r2SCAN+rVV10 gives a (110) BaTiO₃/BaSnO₃ perovskite SL (3 and 1 cation planes in turn, stress-free, space group Pmm2) (remark: not checked against measurements) a max. O displacement from ideal site of 0.07 Å.